| Crystal | Case | Method | Remark | Result |
|---|---|---|---|---|
| gas-phase reaction Zr(OMe)4(NH2Me) → Zr(OMe)4 + MeNH2 | - | ωB97M(2)//PBE0-D3(BJ) | not checked against measurements | reaction enthalpy for bond cleavage at 298 K 64.1 kJ/mol |
| gas-phase reaction Cr(CO)5(CNMe) → Cr(CO)5 + CNMe | CNMe: methyl isocyanide | ωB97M-V//PBE0-D3(BJ) | this method missed its lab check | reaction enthalpy for bond cleavage at 298 K 175.6 kJ/mol; free energy change ΔG for the reaction at 298 K, 1 bar 128 kJ/mol; free energy change ΔG for the reaction at 500 K, 1 bar 93 kJ/mol; free energy change ΔG for the reaction at 700 K, 1 bar 58 kJ/mol |
| gas-phase reaction Ni(CO)3(PF3) → Ni(CO)3 + PF3 | - | ωB97M(2)//PBE0-D3(BJ) | this method missed its lab check | reaction enthalpy for bond cleavage at 298 K 150.5 kJ/mol |
| gas-phase reaction WOF4(OH2) → WOF4 + H2O | - | ωB97M(2)//PBE0-D3(BJ) | this method missed its lab check | reaction enthalpy for bond cleavage at 298 K 73.4 kJ/mol |
| gas-phase reaction Ru(C6H6)(chd) → Ru(C6H6) + chd | chd: 1,3-cyclohexadiene | ωB97M(2)//PBE0-D3(BJ) | not checked against measurements; far from the other functionals | reaction enthalpy for bond cleavage at 298 K 397.0 kJ/mol |
| the gas-phase reaction GeH2(NMe2)2 → GeH(NMe2)2 + H | - | CCSD(T)//PBE0-D3(BJ) | - | reaction enthalpy for bond cleavage at 298 K 343.3 kJ/mol |
| gas-phase reaction Ge(NH2)(NMe2)3 → Ge(NMe2)3 + NH2 | - | r2SCAN-D4//PBE0-D3(BJ) | not checked against measurements | reaction enthalpy for bond cleavage at 298 K 319.5 kJ/mol |
| gas-phase reaction Sr(OH)2 → Sr(OH) + OH | - | r2SCAN-D4//PBE0-D3(BJ) | not checked against measurements | reaction enthalpy for bond cleavage at 298 K 425.5 kJ/mol |
| gas-phase reaction ZnH(SiMe3) → ZnH + SiMe3 | - | ωB97M-V//PBE0-D3(BJ) | - | reaction enthalpy for bond cleavage at 298 K 285.7 kJ/mol; free energy change ΔG for the reaction at 298 K, 1 bar 240 kJ/mol; free energy change ΔG for the reaction at 500 K, 1 bar 208 kJ/mol; free energy change ΔG for the reaction at 700 K, 1 bar 178 kJ/mol |
| gas-phase reaction GaBr3(NH3) → GaBr3 + NH3 | - | r2SCAN-D4//PBE0-D3(BJ) | this method missed its lab check | reaction enthalpy for bond cleavage at 298 K 120.0 kJ/mol |
| gas-phase reaction Zr(NMe2)3(OMe) → Zr(NMe2)2(OMe) + NMe2 | - | ωB97M-V//PBE0-D3(BJ) | not checked against measurements | reaction enthalpy for bond cleavage at 298 K 364.6 kJ/mol; free energy change ΔG for the reaction at 298 K, 1 bar 308 kJ/mol; free energy change ΔG for the reaction at 500 K, 1 bar 268 kJ/mol; free energy change ΔG for the reaction at 700 K, 1 bar 229 kJ/mol |
| gas-phase reaction InMe2I → InMe2 + I | - | ωB97M(2)//PBE0-D3(BJ) | not checked against measurements | reaction enthalpy for bond cleavage at 298 K 311.8 kJ/mol |
| gas-phase reaction NiCl2(NCMe) → NiCl2 + MeCN | NCMe: acetonitrile | PBE0-D3(BJ) | this method missed its lab check | reaction enthalpy for bond cleavage at 298 K 89.1 kJ/mol; ΔS(298 K, 1 bar) for the reaction 100 J/(mol K) |
| gas-phase reaction AlH2(OMe) → AlH(OMe) + H | - | ωB97M-V//PBE0-D3(BJ) | not checked against measurements | reaction enthalpy for bond cleavage at 298 K 359.8 kJ/mol; free energy change ΔG for the reaction at 298 K, 1 bar 325 kJ/mol; free energy change ΔG for the reaction at 500 K, 1 bar 301 kJ/mol; free energy change ΔG for the reaction at 700 K, 1 bar 277 kJ/mol |
| gas-phase reaction In(NEtMe)3 → In(NEtMe)2 + NEtMe | - | ωB97M-V//PBE0-D3(BJ) | not checked against measurements | reaction enthalpy for bond cleavage at 298 K 234.5 kJ/mol; free energy change ΔG for the reaction at 298 K, 1 bar 174 kJ/mol; free energy change ΔG for the reaction at 500 K, 1 bar 131 kJ/mol; free energy change ΔG for the reaction at 700 K, 1 bar 90 kJ/mol |
| gas-phase reaction Mn(OAc)2 → Mn(OAc) + OAc | - | r2SCAN-D4//PBE0-D3(BJ) | not checked against measurements; the functionals disagree widely | reaction enthalpy for bond cleavage at 298 K 431.4 kJ/mol |
| gas-phase reaction GaH2Me → GaH2 + Me | - | ωB97M-V//PBE0-D3(BJ) | not checked against measurements | reaction enthalpy for bond cleavage at 298 K 317.1 kJ/mol; free energy change ΔG for the reaction at 298 K, 1 bar 273 kJ/mol; free energy change ΔG for the reaction at 500 K, 1 bar 241 kJ/mol; free energy change ΔG for the reaction at 700 K, 1 bar 210 kJ/mol |
| gas-phase reaction Hf(CH2tBu)Cl3 → HfCl3 + CH2tBu | - | ωB97M(2)//PBE0-D3(BJ) | not checked against measurements | reaction enthalpy for bond cleavage at 298 K 316.1 kJ/mol |
| gas-phase reaction BiH2I → BiH2 + I | - | r2SCAN-D4//PBE0-D3(BJ) | not checked against measurements | reaction enthalpy for bond cleavage at 298 K 193.9 kJ/mol |
| the gas-phase reaction WF5(OSiMe3) → WF5 + OSiMe3 | - | CCSD(T)//PBE0-D3(BJ) | not checked against measurements | reaction enthalpy for bond cleavage at 298 K 466.2 kJ/mol |
| gas-phase reaction Si(NH2)2(NMe2)2 → Si(NH2)2(NMe2) + NMe2 | - | ωB97M(2)//PBE0-D3(BJ) | not checked against measurements | reaction enthalpy for bond cleavage at 298 K 421.6 kJ/mol |
| gas-phase reaction CoCl(CO)4 → Co(CO)4 + Cl | - | r2SCAN-D4//PBE0-D3(BJ) | a ground state's spin is unsure | reaction enthalpy for bond cleavage at 298 K 245.4 kJ/mol |
| the gas-phase reaction P(OH) → P + OH | - | r2SCAN-D4//PBE0-D3(BJ) | not checked against measurements | reaction enthalpy for bond cleavage at 298 K 368.8 kJ/mol |
| the gas-phase reaction BCl2(acac) → BCl(acac) + Cl | acac: acetylacetonato | PBE0-D3(BJ) | not checked against measurements | reaction enthalpy for bond cleavage at 298 K 319.5 kJ/mol; ΔS(298 K, 1 bar) for the reaction 134 J/(mol K) |
| gas-phase reaction SnPh4 → SnPh3 + Ph | - | PBE0-D3(BJ) | not checked against measurements | reaction enthalpy for bond cleavage at 298 K 321.6 kJ/mol; ΔS(298 K, 1 bar) for the reaction 193 J/(mol K) |
| the gas-phase reaction Zr(NH2)(OMe)3 → Zr(OMe)3 + NH2 | - | ωB97M(2)//PBE0-D3(BJ) | not checked against measurements | reaction enthalpy for bond cleavage at 298 K 405.0 kJ/mol |
| gas-phase reaction ZnHCl → ZnH + Cl | - | ωB97M(2)//PBE0-D3(BJ) | - | reaction enthalpy for bond cleavage at 298 K 454.2 kJ/mol |
| gas-phase reaction Sc(OtBu)3 → Sc(OtBu)2 + OtBu | - | ωB97M(2)//PBE0-D3(BJ) | not checked against measurements | reaction enthalpy for bond cleavage at 298 K 478.3 kJ/mol |
| the gas-phase reaction SnMe(OMe)3 → Sn(OMe)3 + Me | - | r2SCAN-D4//PBE0-D3(BJ) | - | reaction enthalpy for bond cleavage at 298 K 245.8 kJ/mol |
| gas-phase reaction ZnH(OMe) → ZnH + OMe | - | CCSD(T)//PBE0-D3(BJ) | not checked against measurements | reaction enthalpy for bond cleavage at 298 K 380.2 kJ/mol |
| gas-phase reaction InH2(iPr) → InH2 + iPr | - | ωB97M(2)//PBE0-D3(BJ) | not checked against measurements | reaction enthalpy for bond cleavage at 298 K 233.3 kJ/mol |
| gas-phase reaction MoPhF5 → MoF5 + Ph | - | CCSD(T)//PBE0-D3(BJ) | not checked against measurements | reaction enthalpy for bond cleavage at 298 K 149.7 kJ/mol |